At the HISS level, an O vacancy near the interface of monoclinic HfO2(001) on amorphous SiO2 (6.2 Å into the a-SiO2 from interface 1) (remark: one site in one model; shallow levels aren't counted; includes a wider rearrangement of the stack) shows a thermodynamically stable charge state at EF = E_VBM of monoclinic HfO2 of 2 e.